First-principles data

Within DFT-r2SCAN, Sc on Hf's site next to Ta on Hf's site in HfO2 (space group Pca21) (remark: some electrons of Sc_Hf–Ta_Hf(-5) may be the host's own; Sc_Hf–Ta_Hf(-5) may not be converged; some electrons of Ta_Hf(-4) may be the host's own) is found to have an association energy for Sc_Hf′ + Ta_Hf′′′′ → (Sc_Hf–Ta_Hf)′′′′′ (positive means attraction) of -0.48 eV.

N on O's site next to interstitial H in monoclinic ZrO2 (space group P21/c) was studied in PBE0 (remark: N_O–H_i(+5) may not be converged), where its association energy for N_O•••• + H_i• → (N_O–H_i)••••• (positive means attraction) equals -0.50 eV.